hexagonal ErGa2 (P6/mmm, no. 191) by r2SCAN meta-GGA => bulk modulus 85 GPa
monoclinic LaAg3Ga (Cm, no. 8) by r2SCAN meta-GGA => bulk modulus 71 GPa
monoclinic La(SeO3)F (P21/c, no. 14) by r2SCAN meta-GGA => bulk modulus 54 GPa
monoclinic AgPtTe4 (P2/m, no. 10) by r²SCAN+rVV10 => bulk modulus 50 GPa
rhombohedral Sc4CoCu2Ga (R-3m, no. 166) by r2SCAN meta-GGA => bulk modulus 90 GPa
hexagonal ZrTaGaC (P-6m2, no. 187) by r2SCAN meta-GGA => bulk modulus 173 GPa
wurtz-kesterite Cu2ZnSiS4 by r2SCAN meta-GGA => bulk modulus 86 GPa
orthorhombic La2AgSi3 (Fmmm, no. 69) by r2SCAN meta-GGA => bulk modulus 89 GPa